Formula	System	Theory	Remark	Result
α-cristobalite SiO2(101) with 4.9 single silanols per nm²	band of the O-H stretch of OH bonded to Zr (one mode per cell) at the reacting site after the step Zr-O-H* + HfCl4 → Zr-O-HfCl3* + HCl (earlier: ZrCl4 binds at O-H and loses Cl as HCl, then H2O replaces the grafted group's Cl with OH, releasing HCl (three times)), 1.6 nm² cell	GGA-PBEsol	the product may have lower forms	average length of the bonds undergoing the stretching vibration 0.970 Å
amorphous Si3N4 with 4.3 NH2 and 4.3 NH per nm²	band of the C-H stretch of CH3 bonded to N (the highest in wavenumber of 3 such; 2 modes per cell) at the reacting site after the step N-H* + Hf(NMe2)4 → N-Hf(NMe2)3* + HNMe2, 1.2 nm² cell	r2SCAN+rVV10	one small patch, and a learned potential made the glass; the product may have lower forms	average length of the bonds undergoing the stretching vibration 1.093 Å; bond-projected interatomic force constant in Cartesian coordinates 29.5 eV/Å²